Calculated properties

In5Ga2PSb6 (Cm), neutral Ga_In (site 1 of 5), 42-atom host supercell by r2SCAN => theoretical energy gap between occupied and unoccupied states 0.000 eV
β-GaS, Pb_Ga, 25% Pb-doped by HSE06+D3(BJ) => theoretical energy gap between occupied and unoccupied states 0.000 eV
hexagonal GaTe (P63/mmc), Mg_Te, 1 out of 16 by HSE06+D3(BJ) => theoretical energy gap between occupied and unoccupied states 0.000 eV
GaAl2AsSb2 (P3m1) by r2SCAN+rVV10 => theoretical energy gap between occupied and unoccupied states 0.103 eV